| crystal | space group | method | remark | result | observed |
|---|---|---|---|---|---|
| RbGaSe2 | C2/c | DFT-r2SCAN | - | net magnetic moment 0.0 μB/atom | - |
| Rb2CuVCl6 | C2/m | r2SCAN+rVV10 | - | volume 24 Å³/atom | - |
| Mn7MoO12 | R3m | DFT-r2SCAN | - | density 4.96 g/cm³; energy above competing phases 201 meV/atom; cohesive energy 5.02 eV/atom; states at Fermi level 0.27 per eV per atom | - |
| lithium gallium ditelluride | P41212 | r2SCAN+rVV10 | - | volume 31 Å³/atom | - |
| Ti2SnB | P63/mmc | the RPA on formation and cohesion (on PBEsol's orbitals) | from hcp Ti and white Sn | formation energy by the RPA -0.55 eV per atom | - |
| K2Mn3SnAs4 | Cm | r2SCAN+rVV10 | - | largest atomic moment 3.97 μB; magnetisation 0.00 T; lead of parallel spins over the best other order -350 meV per magnetic atom | - |
| barium zirconium borate | R-3c | DFT-HSE06 | - | formation energy -3.1 eV/atom | - |
| CaPtSiH | P4/nmm | DFT-r2SCAN | - | theoretical band gap 0.0 eV | - |
| vacancy-ordered double perovskite potassium hexachlorotitanate(IV) | Fm-3m | DFT-r2SCAN | - | formation energy -2.1 eV/atom | formation enthalpy = -1747 kJ/mol |
| TaVB4 | P6/mmm | DFT-PBE | - | formation energy -0.7 eV/atom | - |
| LaCuW2O8 | P-1 | DFT-HSE06 | - | theoretical band gap 2.6 eV | - |
| trichloromethane | Pnma | r2SCAN+D4 | - | formation energy -0.3 eV/atom | - |
| Cd2TeSe | I-42d | DFT-HSE06 | - | theoretical least direct gap 1.41 eV | - |
| Tl2PdSe2 | Pbam | DFT-r2SCAN | - | formation energy -0.4 eV/atom | - |
| CaRh2Si2 | I4/mmm | DFT-r2SCAN | - | density 6.04 g/cm³; energy above competing phases -119 meV/atom; cohesive energy 5.51 eV/atom; states at Fermi level 0.28 per eV per atom | - |
| TaVSi | Pnma | DFT-r2SCAN | - | bulk modulus 221 GPa | - |